## tetragonal Nb$_3$Ru$_4$Al in P4/mmm
r2SCAN results
ħω_p: 4.13 eV
rms Fermi velocity ⟨v_F²⟩^(1/2): 4.50 ×10⁵ m/s
product of resistivity and mean free path: 15.1 ×10⁻¹⁶ Ω m²
smallest intraband plasma frequency: 2.26 eV
largest principal plasma frequency: 4.80 eV
best-axis ρλ: 11.3 ×10⁻¹⁶ Ω m²

## tetragonal PbCd$_4$O$_5$ in I4/m
r²SCAN shifted to the HSE06 gap results
calculated optical absorption onset relative to E$_g$: 1.17 eV
direct absorption onset at α = 10 μm⁻¹: 2.67 eV
direct optical absorption coefficient α at λ = 589 nm: 0.00 per μm
ideal solar cell efficiency η (thickness L = 0.5 μm, direct absorption): 4.6 %

## monoclinic La$_2$RhAg$_2$ in C2/m
r2SCAN results
400–700 nm absorption cross section per volume of a sphere in water in the small-particle limit: 17 μm²/μm³
700–1350 nm absorption cross section per volume of a sphere in water in the small-particle limit: 6.4 μm²/μm³

## orthorhombic La$_7$Ru$_2$Sn$_2$ in Imm2, Ru-99 Moessbauer spectrometry
r2SCAN results
mean isomer shift δ with respect to metallic ruthenium: 0.20 mm/s

## monoclinic La$_3$SbS$_5$Cl$_2$ in Cc
r²SCAN+rVV10 results
formation enthalpy: -2.14 eV atom⁻¹

## monoclinic U$_2$O$_3$Br$_4$ in C2/m
HSE06 results
calculated smallest direct band-gap energy E$_g$,dir: 2.79 eV

## hexagonal LaIr$_6$Ge$_6$ in P6/mmm
r2SCAN results
calculated band gap with SOC: 0.00 eV

## monoclinic Sr$_2$CdO$_2$Br$_2$ in C2/m
r2SCAN results
per-atom electron population of the occupied Cd(4d) states: 9.9
centroid of the occupied Cd 4d PDOS (E$_{VBM}$ = 0): -6.63 eV
per-atom electron population of the occupied O(2p) states: 5.3
centroid of the occupied O 2p PDOS (E$_{VBM}$ = 0): -0.77 eV
per-atom electron population of the occupied Br(4p) states: 5.7
centroid of the occupied Br 4p PDOS (E$_{VBM}$ = 0): -1.81 eV